First-principles data

When KRbCsSb [P$\bar{3}$m1] is calculated with r2SCAN+rVV10, the nearest neighbours (K–Sb) is 3.55 Å, the nearest neighbours (Rb–Sb) is 3.75 Å and the nearest neighbours (Cs–Rb) is 3.83 Å. We ran DFT (r2SCAN) on SrYF5 [C2/c] and found that its electron mass (at 2° from the normal to the bc plane) is 1.0 m_e, its electron mass (along b) is 1.1 m_e and its electron mass (at 2° from c) is 2.1 m_e. We ran DFT (r2SCAN) on Co$_{4}$ZnSe$_{8}$ [F$\bar{4}$3m] and found that its shear modulus is 18.5 GPa, its Young's modulus is 50.9 GPa, its Poisson ratio is 0.38, its density is 6.22 g/cm³, its hydrostatic bulk modulus is 70.5 GPa and its universal anisotropy index is 0.10. We ran r2SCAN with spin–orbit coupling on C$_{4}$H$_{2}$Cl$_{2}$O$_{3}$ [P$\bar{1}$] and found that its valence spin splitting is 0.00 meV, its valence spin splitting coefficient α is 0.00 eV Å, its conduction spin splitting is 0.00 meV and its conduction spin splitting coefficient α is 0.00 eV Å.